hybrid DFT (HSE06) predicts that the (101) Co2TlSe2 surface (No. 139) (7.3 Å thick film) (remark: doubtful: the run may have ended in a false, metastable or unconverged electronic or spin state) has a maximum site-projected spin moment of 0.092 Bohr magnetons.
DFT (r2SCAN) gives Rh3Co4 (No. 44) (remark: doubtful) a volume per atom of 12.5 Å^3/atom.
DFT (r2SCAN) gives the (100) Mg2AgGaSe4 surface (No. 121) (11.9 Å thick film) an ionisation energy of 6.11 eV.
hybrid DFT (HSE06) gives a neutral missing Mo atom (site 4 of 4) in TaMo4N5 (No. 38) (50-atom host supercell, chemical potentials taken from the elemental phases) (remark: doubtful: it includes the strain energy of another functional's geometry) a defect formation enthalpy ΔHf of -0.84 eV.
TM gives Al5Se8 (No. 216) a DOS near EF (about ±0.4 eV) of 0.451 states/eV per atom.
DFT (PBEsol) predicts that YRh2GaSi (No. 129) has an elastic constant C33 of 203.9 GPa, an elastic constant C44 of 50.80 GPa, a ν_VRH of 0.369, a polycrystalline longitudinal sound velocity of 5.281 km s⁻¹, an aggregate shear-wave velocity VS of 2.407 km s⁻¹ and a θD from the mean sound velocity of 316.3 K.
DFT (r2SCAN) predicts that the (101) SrCoZnP surface (No. 129) (7.0 Å thick film) has a specific surface energy of 0.71 J m⁻².
WC predicts that the (110) NiBiO4 surface (No. 109) (4.7 Å thick film) has a total magnetic moment per atom of 0.17 μB/atom.